Computed values

MgO in Fm-3m, Pd on Mg's site, charge +1, spin 1/2, about D4h symmetry by r2SCAN on HSE06 geometries → spin population summed over all Mg atoms 0.01 electrons, spin population summed over all O atoms 0.38 electrons, spin population summed over all Pd atoms 0.60 electrons